[r2SCAN on HSE06 geometries] HfO2 [Pca21], N on O's site next to N on O's site, charge +3, spin 1/2, on the O site with 3 Hf at a mean 2.10 Å and the O site with 4 Hf at a mean 2.18 Å, about C1 symmetry, nucleus: O with 4 Hf at 2.14 to 2.28 Å, 4.39 Å from the atom with the most spin (remark: the electron may be partly the host's own): net spin within the atom's Voronoi cell = 0.008 electrons
[PBEsol on HSE06 geometries] diamond cubic Si, (S_Si–Ni_i) defect complex, charge +1, spin 1/2, about C1 symmetry, nucleus: Ni with 1 S at 2.22 Å and 5 Si at 2.28 to 2.57 Å, part of the defect and with the most spin: net spin within the atom's Voronoi cell = 0.156 electrons
[HSE06] 4H-SiC, (Al_Si–F_C) defect complex, 4H polytype, charge +1, spin 1/2, on the hexagonal site of Si and the quasi-cubic site of C, about Cs symmetry, nucleus: Si with 3 C at 1.83 to 1.85 Å, with the most spin, mean of 2 alike (remark: this charge is never the stable one): net spin within the atom's Voronoi cell = 0.238 electrons, atomic s spin population ρ_s (PAW sphere) = 0.013 electrons, l = 1 component of the spin population in the atom's PAW sphere = 0.098 electrons, d-orbital spin population in the atom's PAW sphere = 0.002 electrons